## gaseous Mo(iPrCp)⁺, triplet, rearranged, cation of: (isopropylcyclopentadienyl)molybdenum
ωB97X-D3(BJ) results
minimum interatomic separation between Mo and C: 2.089 Å

## gaseous Mo(cod)(CO), name: carbonyl(1,5-cyclooctadiene)molybdenum
ωB97X-D3(BJ) results
smallest molybdenum–carbon internuclear separation (central atom to ligand): 1.934 Å
maximum centre-to-ligand Mo–C distance: 2.175 Å
C-Mo-cod angle: 105 degrees

## gaseous MoCp2H2⁻, doublet, anion of: bis(cyclopentadienyl)dihydridomolybdenum
ωB97X-D3(BJ) results
remark: the ion is at best metastable
smallest molybdenum–carbon internuclear separation (central atom to ligand): 2.183 Å
maximum centre-to-ligand Mo–C distance: 2.782 Å
Mo–H interatomic distance (central atom to ligand): 1.714 Å
angle subtended at Mo by the centres of the cyclopentadienyl rings: 130 degrees
∠(Cp–Mo–H)_min: 108 degrees
∠(Cp–Mo–H)_max: 111 degrees

## gaseous MoEt6
PBE0-D3(BJ) results
shortest centre–ligand Mo–C bond length: 2.127 Å
longest Mo-C bond length, centre to ligand: 2.196 Å
q(Mo) of the central atom, IAO: 1.22 e
QTAIM atomic charge q(Mo) at the central atom: 1.74 e

## gaseous Mo(CO)5(OH2)
PBE0-D3(BJ) results
shortest centre–ligand Mo–C bond length: 1.949 Å
longest Mo-C bond length, centre to ligand: 2.048 Å
Mo-O bond length (central atom to ligand): 2.359 Å
q(Mo) of the central atom, IAO: 0.25 e
QTAIM atomic charge q(Mo) at the central atom: 1.34 e

## gaseous Mo(EtCp)(CO)2(NO), name: dicarbonyl(ethylcyclopentadienyl)(nitrosyl)molybdenum
ωB97X-D3(BJ) results
smallest molybdenum–carbon internuclear separation (central atom to ligand): 1.989 Å
maximum centre-to-ligand Mo–C distance: 2.360 Å
Mo-N internuclear distance: 1.791 Å
∠C–Mo–C: 89 degrees
smallest C-Mo-EtCp angle: 120 degrees
largest C-Mo-EtCp angle: 122 degrees

## gaseous Mo(PhEt)(CO), name: carbonyl(ethylbenzene)molybdenum
ωB97X-D3(BJ) results
smallest molybdenum–carbon internuclear separation (central atom to ligand): 1.991 Å
maximum centre-to-ligand Mo–C distance: 2.267 Å
C-Mo-PhEt angle: 124 degrees

## gaseous MoCp(allyl)(CO)2⁺, doublet, cation of: (allyl)dicarbonyl(cyclopentadienyl)molybdenum
ωB97X-D3(BJ) results
smallest molybdenum–carbon internuclear separation (central atom to ligand): 2.036 Å
maximum centre-to-ligand Mo–C distance: 2.343 Å
∠C–Mo–C: 89 degrees
C–Mo–Cp bond angle: 112 degrees
C-Mo-allyl angle: 106 degrees
Cp-Mo-allyl angle: 125 degrees